Simulation summary

scandium(III) sulfide (space group C2/m, No. 12)
functional: PET-OMAD-S (machine-learned potential)
V/N: 20.4 Å^3/atom

TaPt2Ag (space group I4/mmm, No. 139)
functional: AM05
V/N: 15.5 Å^3/atom

Ta4Mo3 (space group P6/mmm, No. 191)
functional: GGA-PBEsol
remark: without LO-TO splitting
highest Γ-point phonon frequency: 327 cm-1

CdGePAs (space group I212121, No. 24)
functional: optB88-vdW
ΔE_f: -0.08 eV atom⁻¹